DFT results

Crystal  Symmetry  Functional  Scandium 3d occupation number per atom  Barycentre of the filled part of the Sc 3d band referenced to the Fermi energy [eV]  Molybdenum 4d occupation number per atom  Barycentre of the filled part of the Mo 4d band referenced to the Fermi energy [eV]  Ruthenium 4d occupation number per atom  Barycentre of the filled part of the Ru 4d band referenced to the Fermi energy [eV]
Sc5MoRu6  Immm  r2SCAN  1.8  -1.94  5.0  -3.07  7.5  -2.02